Computed values

r2SCAN+rVV10 predicts that lanthanum carbide (La7C54) (space group No. 162) has a mean surface energy of the equilibrium shape of 1.13 J/m², a share of the equilibrium shape on its main form of face of 64 %, a flatness of the equilibrium shape of 3.78, an elongation of the equilibrium shape of 1, a sphericity of the equilibrium shape of 0.68 and a formation energy of a 5 nm particle of 0.029 eV per atom.
r2SCAN gives D03 Ta3W (space group No. 225) (face: (1 0 0)) a mean surface energy of the equilibrium shape of 2.90 J/m², a flatness of the equilibrium shape of 1, an elongation of the equilibrium shape of 1, a sphericity of the equilibrium shape of 0.96, a formation energy of a 5 nm particle of 0.353 eV per atom and a share of the equilibrium shape on {100} of 1 %.